Simulation summary

We ran PET-OMat-S (machine-learned potential) on BaSrSbVO₆ (F4̄3m, no. 216) (remark: doubtful: the cell and its end members may not have kept one structure) and found that its energy of mixing ΔE_mix (reference states: Ba₂SbVO₆ and Sr₂SbVO₆, both in space group Fm3̄m) is 5.824 meV atom⁻¹.